DFT results

chromium titanium sulfide CrTi$_3$S$_6$ (R$\bar{3}$, no. 148) | r²SCAN | chromium 3d density of states at the Fermi energy per eV per chromium atom: 0.51 | titanium 3d density of states at the Fermi energy per eV per titanium atom: 0.98 | sulfur 3p density of states at the Fermi energy per eV per sulfur atom: 0.095
hafnium niobium carbide Hf$_2$NbC$_3$ (P$\bar{3}$m1, no. 164) | r²SCAN | DOS(E$_F$): 0.25 per eV per atom